Calculated properties

According to DFT-r2SCAN, a Zn atom (bonded to 5 O; 2.46 Å from the defect) at interstitial H (charge -1; as a hydroxyl; nearest metals Zn at 2.5 Å, Ga at 2.7 Å, Zn at 2.7 Å, In at 2.8 Å and Zn at 2.8 Å) in InGaZnO₄ (amorphous) (remark: such values missed their lab check; a learned potential made the glass; metals trap two of the electrons, and in HSE06 such forms are almost never as stable as charge +1; includes a lasting rearrangement of the glass) has a ⁶⁷Zn quadrupole coupling C_Q (eQV_zz/h) of -8.6 MHz and an asymmetry parameter η of the electric field gradient tensor of 0.66.